Simulation summary

* Ca₂Th₃P₄ (space group R-3m): r2SCAN crystallographic density Dx 5.96 g cm⁻³, energy relative to the most stable decomposition products 26 meV/atom, cohesive energy Ec 5.46 eV atom⁻¹, DOS(EF) 0.56 per eV per atom
* La3Ag (space group P4/mmm): r2SCAN+rVV10 crystallographic density Dx 6.72 g cm⁻³, cohesive energy Ec 4.10 eV atom⁻¹, DOS(EF) 0.911 per eV per atom
* LiPdGe (space group P6₃/mmc): r2SCAN crystallographic density Dx 7.01 g cm⁻³, energy relative to the most stable decomposition products 23 meV/atom, cohesive energy Ec 3.70 eV atom⁻¹, DOS(EF) 0.31 per eV per atom
* Ti₃O₄ (space group Pnma): r2SCAN+U crystallographic density Dx 5.17 g cm⁻³, energy relative to the most stable decomposition products 42 meV/atom
* Bi₄Te (space group P-3m1): r2SCAN+rVV10 crystallographic density Dx 9.05 g cm⁻³, energy relative to the most stable decomposition products 4 meV/atom, cohesive energy Ec 2.61 eV atom⁻¹, DOS(EF) 0.036 per eV per atom
* bismuth telluride (Bi₂Te₃) (space group P-3m1): r2SCAN+rVV10 crystallographic density Dx 7.46 g cm⁻³, energy relative to the most stable decomposition products -59 meV/atom, cohesive energy Ec 2.79 eV atom⁻¹ [experiment: Bi2Te3 (R-3m): cohesive energy = 2.34 eV per atom (heats of formation); Bi2Te3 (tetradymite structure, R-3m): density = 7.86 g/cm³ (from X-ray cell)]
* Mn₅Fe₂ (space group C2/c): r2SCAN crystallographic density Dx 6.88 g cm⁻³, energy relative to the most stable decomposition products 81 meV/atom, cohesive energy Ec 3.56 eV atom⁻¹, DOS(EF) 0.54 per eV per atom
* VTc6C (space group R-3): r2SCAN crystallographic density Dx 10.25 g cm⁻³, energy relative to the most stable decomposition products 154 meV/atom, cohesive energy Ec 6.23 eV atom⁻¹, DOS(EF) 1.01 per eV per atom